Simulation summary

C16H14Br2N2 [P21/c] / r²SCAN+rVV10 / splitting of the top two valence bands: 0.10 eV
PbTiSiO5 [C2/c] / r2SCAN / splitting of the top two valence bands: 0.98 eV
NbBr5 [P-1] / r²SCAN+rVV10 / splitting of the top two valence bands: 0.02 eV
C12H22Se2Si2 [P-1] / r²SCAN+rVV10 / splitting of the top two valence bands: 0.05 eV
Y3Ag3SnS8 [R-3m] / r2SCAN / splitting of the top two valence bands: 0.16 eV
CuAlSeS [I212121] / r2SCAN / splitting of the top two valence bands: 0.05 eV
RbNa2GaI4 [P2/m] / r²SCAN+rVV10 / splitting of the top two valence bands: 0.68 eV
Li4CaP2 [R-3m] / r2SCAN / splitting of the top two valence bands: 0.00 eV
MoSeS [P-6m2] / r²SCAN+rVV10 / splitting of the top two valence bands: 0.38 eV
C14H11ErN2O11 [P-1] / r²SCAN+rVV10 / splitting of the top two valence bands: 0.03 eV
Rb2GeOSeS [C2/m] / r²SCAN+rVV10 / splitting of the top two valence bands: 0.03 eV
Ra2PCl [R-3m] / r²SCAN+rVV10 / splitting of the top two valence bands: 0.00 eV